DFT results

With HISS, we obtain for Mo3As (space group Pm-3n) a volume of 15 Å³ per atom.

With RS-DDH, we obtain for ordered Ga0.5Al0.5P0.75Sb0.25 (space group R3m) (under +4.5% shear between [0001] and [1-100]) a calculated band gap of 0.7 eV.

With vdW-DF3-opt2, we obtain for NbMoN (space group P4/nmm) ((001)-plane biaxial strain: -2%) a volume of 12 Å³ per atom.

With DFT (LDA), we obtain for Sr2YAgSe4 (space group P2/m) a volume of 25 Å³ per atom.